Crystal; Symmetry; System; Functional; Maximum spin magnetic moment on a single atom [μB]; measured
Pb3Fe2Si4O14; P321; -; PBE+U; 4.190; -
BiVO3; R3m; -; DFT-HSE06; 1.524; -
KCrS2; R-3m; spins alternating (10-11) planes; WC; 2.999; KCrS2 (R-3m): ordered moment 3.04 μB (for Cr, powder neutron diffraction)
LiRh3Fe2O8; R3m; -; PBE+U; 4.230; -